{"formula": "Mo growth on Mo(110) by thermal ALD with alternating pulses of Mo(acac)3 and CH3CH(CH3)OH", "case": "doses: 10 Pa for 2 s then 100 Pa for 10 s, with 5 s purges, acac: acetylacetonate", "xc": "a mean-field microkinetic model on optB88-vdW//rev-vdW-DF2 (worse than guessing on published processes)", "remark": "this model missed its lab check; the precursor already loosens a ligand as it lands; the model has no sink for the precursor's carbon, so any that stays limits growth; no growth of Mo, with solid C favoured; that may be false, as this functional puts deposition too far uphill", "net Mo growth per cycle (100 °C) [atoms/nm²]": 0.00, "net Mo growth per cycle (200 °C) [atoms/nm²]": 0.00, "net Mo growth per cycle (300 °C) [atoms/nm²]": 0.00, "net Mo growth per cycle (400 °C) [atoms/nm²]": 0.00}